First-principles data

We ran DFT-r2SCAN on a (001)-oriented surface of Mg2N5Zr3 (C2/m, no. 12) and found that its work function Φ is 2.48 eV.
We ran DFT-r2SCAN on AsCa (P-62m, no. 189) and found that its B0 is 50 GPa.
When the (10-10) surface of Ca27HgC27Se8 (P-6m2) is calculated with DFT-r2SCAN, the specific surface energy is 0.68 J/m2.
We ran DFT-r2SCAN on GaInSc4 (P-6m2, no. 187) (remark: the magnetic order is undecided) and found that its magnetic moment is 0.31 μ_B/atom.
We ran DFT-r2SCAN on BaN9Ta3W3 (P31m, no. 157) and found that its mean atomic volume is 13.5 A^3/atom.
When BePd6Th2 (Fm-3m, no. 225) is calculated with DFT-r2SCAN, the magnetic moment is 0.00 μ_B/atom.
We ran DFT-r2SCAN on HfMg2N4Ti (I-4m2, no. 119) and found that its ρ is 6.58 g/cm³ and its cohesive energy per atom is 5.79 eV atom⁻¹.
We ran DFT-r2SCAN on Ge13Nd3Os4 (Pm-3n, no. 223) and found that its heat of formation is -0.32 eV atom⁻¹.
When K6LiNaSi8 (P2_13, no. 198) is calculated with DFT-HSE06, the heat of formation is -0.08 eV atom⁻¹.
We ran derived from the study of a defect (r²SCAN, against HSE06's band edges), and from the study of self-trapping (r²SCAN, with the carrier's self-interaction removed) on BaLa2O4 (Fd-3m, no. 227) and found that its ΔE for replacing h⁺ with H⁺ is -1.26 eV.
When ZnBeTe2 (I-42d) is calculated with DFT-r2SCAN, the G-modulus is 33 GPa and the Young's modulus is 82 GPa.
We ran DFT-PBEsol on SrPd2Bi2 (I4/mmm) and found that its mean atomic volume is 25.6 A^3/atom.
When Ba4O(O2)3 (C2/m) is calculated with DFT-r2SCAN, the B0 is 72 GPa.
We ran DD-r²SCANH with spin-orbit coupling on HfZrSi2O8 (I-4m2) and found that its offset of the lowest direct gap above the band gap computed with DD-r²SCANH is 0.40 eV.
When CeCuNi (Pnma, no. 62) is calculated with DFT-PBEsol, the B0 is 105 GPa.
We ran DFT-r2SCAN on zinc pyroarsenate (Zn2As2O7) (C2/c, no. 15) and found that its ρ is 4.84 g/cm³, its energy above the convex hull of competing phases is 0 meV atom⁻¹ and its cohesive energy per atom is 4.08 eV atom⁻¹.
We ran r²SCAN+U ΔSCF, scaled to measurement on beta-dicalcium silicate and found that its estimated position of the lowest-energy 4f–5d absorption of trivalent cerium is 3.46 eV.
We ran DFT-r2SCAN on HfNY (R-3m, no. 166) and found that its G-modulus is 60 GPa and its Young's modulus is 154 GPa.
When a (118)-oriented surface of Au3BiPd4Pt2 (I4/mmm, no. 139) is calculated with r²SCAN+rVV10, the specific surface energy is 1.51 J/m2.
We ran DFT-HSE06 on B7F64GdSb8 (Pm, no. 6) and found that its calculated bandgap is 5.13 eV.
We ran r²SCAN0 on MgNbO6Ta (Cm, no. 8) and found that its heat of formation is -3.09 eV atom⁻¹.
We ran r²SCAN with independent particles and HSE06's gap, at long wavelengths on CaLiMg2N4ScSr (P2_1/m, no. 11) (gap: HSE06, wavelength: 589, thickness: 500) and found that its n(0) (IPA) is 2.23 and its static birefringence Δn (IPA) is 0.091.
We ran r²SCAN+rVV10 on CdFIn3O5 (I2_12_12_1, no. 24) and found that its G-modulus is 51 GPa and its Young's modulus is 138 GPa.
When Ca2SeTe (Pmmn, no. 59) is calculated with DFT-HSE06, the calculated bandgap is 2.32 eV.